Q: What does PBEsol+DMFT give for orthorhombic Ba2Mg4CoPt in Amm2 (67% unlike-species pairs, Amm2 ordering)?
A: The largest lasting moment of a d shell in the paramagnet is 0.709 μB, the largest instantaneous moment of a d shell is 1.372 μB and the mass enhancement of the quasiparticles is 1.550.

Q: What does PBEsol+DMFT give for tetragonal ordered TiCo2Ga0.5Al0.5 in I-4m2?
A: The largest lasting moment of a d shell in the paramagnet is 0.294 μB, the largest instantaneous moment of a d shell is 1.593 μB and the mass enhancement of the quasiparticles is 1.541.

Task: estimate the PBEsol+DMFT result for tetragonal Fe4CoGa5 in P4/mmm.
Answer: largest lasting moment of a d shell in the paramagnet 0.729 μB, largest instantaneous moment of a d shell 1.819 μB and mass enhancement of the quasiparticles 1.821

Q: What does PBEsol+DMFT give for hexagonal ordered CdW0.5Mo0.5N2 in P-6m2?
A: The largest lasting moment of a d shell in the paramagnet is 0.044 μB, the largest instantaneous moment of a d shell is 1.667 μB and the mass enhancement of the quasiparticles is 1.024.

Q: What does PBEsol+DMFT give for Sc2CrPd9 in P4/mmm?
A: The largest lasting moment of a d shell in the paramagnet is 4.139 μB and the largest instantaneous moment of a d shell is 4.258 μB.

Q: What does PBEsol+DMFT give for orthorhombic Mn3Al4 in Immm?
A: The largest lasting moment of a d shell in the paramagnet is 2.342 μB and the largest instantaneous moment of a d shell is 2.863 μB.

Task: estimate the PBEsol+DMFT result for L21 MnCo2Sn (biaxially strained by +1% in the (111) plane).
Answer: largest lasting moment of a d shell in the paramagnet 3.539 μB and largest instantaneous moment of a d shell 3.691 μB

Q: What does PBEsol+DMFT give for tetragonal CrPt4CoP in P4/mmm (with the lattice vectors of CrPt4PdP)?
A: The largest lasting moment of a d shell in the paramagnet is 3.919 μB and the largest instantaneous moment of a d shell is 4.078 μB.

Task: estimate the PBEsol+DMFT result for monoclinic Ti2ReSSe5 in Cm (with the lattice vectors of Mo2ReSSe5).
Answer: largest lasting moment of a d shell in the paramagnet 0.152 μB, largest instantaneous moment of a d shell 1.543 μB and mass enhancement of the quasiparticles 1.075

Q: What does PBEsol+DMFT give for monoclinic Ir5Fe in Pm (P = 4 GPa)?
A: The largest lasting moment of a d shell in the paramagnet is 1.437 μB, the largest instantaneous moment of a d shell is 2.267 μB and the mass enhancement of the quasiparticles is 1.701.

Task: estimate the PBEsol+DMFT result for orthorhombic Sr2NiAuAl4 in Amm2 (biaxially strained by -3% in the (001) plane).
Answer: largest lasting moment of a d shell in the paramagnet 0.029 μB, largest instantaneous moment of a d shell 0.935 μB and mass enhancement of the quasiparticles 1.026

Q: What does PBEsol+DMFT give for RhIn3 in P42/mnm?
A: The largest lasting moment of a d shell in the paramagnet is 0.023 μB, the largest instantaneous moment of a d shell is 1.128 μB and the mass enhancement of the quasiparticles is 1.037.

Task: estimate the PBEsol+DMFT result for hexagonal Sc3NiCu2Al3 in P-62m.
Answer: largest lasting moment of a d shell in the paramagnet 0.029 μB, largest instantaneous moment of a d shell 0.947 μB and mass enhancement of the quasiparticles 1.020

Task: estimate the PBEsol+DMFT result for tetragonal IrPtNiGa in P4/nmm.
Answer: largest lasting moment of a d shell in the paramagnet 0.316 μB, largest instantaneous moment of a d shell 1.054 μB and mass enhancement of the quasiparticles 1.434

Task: estimate the PBEsol+DMFT result for BaCu3O4 in Cmmm (+0.75% uniaxial strain along [001]).
Answer: largest lasting moment of a d shell in the paramagnet 0.467 μB, largest instantaneous moment of a d shell 0.910 μB and mass enhancement of the quasiparticles 3.228

Task: estimate the PBEsol+DMFT result for trigonal Mg2NbO3 in P-3m1 (with the lattice vectors of Mg2VO3).
Answer: largest lasting moment of a d shell in the paramagnet 0.088 μB, largest instantaneous moment of a d shell 1.531 μB and mass enhancement of the quasiparticles 1.138

Q: What does PBEsol+DMFT give for CrCdO6I in P-31c?
A: The largest lasting moment of a d shell in the paramagnet is 2.911 μB and the largest instantaneous moment of a d shell is 3.064 μB.

Task: estimate the PBEsol+DMFT result for mu-Nb6Co7.
Answer: largest lasting moment of a d shell in the paramagnet 0.457 μB, largest instantaneous moment of a d shell 1.760 μB and mass enhancement of the quasiparticles 1.387

Q: What does PBEsol+DMFT give for rhombohedral Ti3Te4 in R-3 (biaxially strained by -1% in the (0001) plane)?
A: The largest lasting moment of a d shell in the paramagnet is 0.286 μB, the largest instantaneous moment of a d shell is 1.625 μB and the mass enhancement of the quasiparticles is 1.281.

Q: What does PBEsol+DMFT give for trigonal Mo2CrRuN4 in P3m1 (9% unlike-species pairs, P3m1 ordering)?
A: The largest lasting moment of a d shell in the paramagnet is 1.113 μB, the largest instantaneous moment of a d shell is 2.147 μB and the mass enhancement of the quasiparticles is 1.813.

Task: estimate the PBEsol+DMFT result for triclinic ordered CrSb0.25P1.75 in P1 (P = 10 GPa).
Answer: largest lasting moment of a d shell in the paramagnet 0.190 μB, largest instantaneous moment of a d shell 1.856 μB and mass enhancement of the quasiparticles 1.174

Task: estimate the PBEsol+DMFT result for tetragonal Fe4PtPd2Ni3 in P4mm.
Answer: largest lasting moment of a d shell in the paramagnet 2.595 μB and largest instantaneous moment of a d shell 2.813 μB

Q: What does PBEsol+DMFT give for monoclinic Fe2Ti3O8 in C2/m?
A: The largest lasting moment of a d shell in the paramagnet is 3.813 μB and the largest instantaneous moment of a d shell is 3.846 μB.

Q: What does PBEsol+DMFT give for CoPt in P4/mmm (on the lattice of RuPt)?
A: The largest lasting moment of a d shell in the paramagnet is 1.689 μB, the largest instantaneous moment of a d shell is 1.956 μB and the mass enhancement of the quasiparticles is 5.100.